Computed values

Task: estimate the PBEsol+D3(BJ) result for In4GaP5 (Imm2).
Answer: hole mass (harmonic mean over directions) 0.137 m_e

Task: estimate the LDA result for ScInAl2O6 (P-3m1).
Answer: hole mass (harmonic mean over directions) 1.548 m_e

Q: What does optB88-vdW give for ordered GeSb2Se1.5Te2.5 (Cm, #8)?
A: The hole mass (harmonic mean over directions) is 0.192 m_e.

Task: estimate the TPSS result for the zirconium chloride ZrCl4 (P2/c, #13) (remark: doubtful).
Answer: hole mass (harmonic mean over directions) 1.903 m_e